We ran r2SCAN meta-GGA on Zn2SnSb2(100) (space group I4cm) (d_slab = 4.2 Å) (remark: doubtful) and found that its DOS within ~0.2 eV of EF is 0.408 states/eV per atom. We ran WC on PdRhLa4(101) (space group P4/mcc) (d_slab = 9.5 Å) (remark: doubtful: it includes the strain energy of another functional's geometry) and found that its surface energy σ is 1.0 J m-2. We ran vdW-DF3-opt2 on Al5NAs4(010) (space group Cm) (d_slab = 3.8 Å) (remark: doubtful: it includes the strain energy of another functional's geometry) and found that its surface energy σ is 0.7 J m-2. When YbNi4Cd (space group F-43m) is calculated with mBEEF (remark: 4f moments left out), the DOS within ~0.4 eV of EF is 0.855 states/eV per atom, the spin polarization near the Fermi level is -38.76 % and the largest single-site spin moment (m_max) is 0.399 Bohr magnetons.